{"compound": "TmPt9Sb2", "space_group": "P-3m1", "method": "r²SCAN", "average volume per atom [Å^3/atom]": 16.6}
{"compound": "HfGe₄O₁₀", "space_group": "C2/m", "method": "r²SCAN", "ΔH_f [eV/atom]": -2.14}